Calculated properties

When Al2B4SbPAs4 in No. 8 is calculated with HSE12s, the Vickers hardness (empirical estimate) is 12.74 GPa, the longitudinal speed of sound in a polycrystal is 7.007 km/s, the transverse speed of sound in a polycrystal is 4.303 km/s and the elastic Debye temperature is 553.3 K.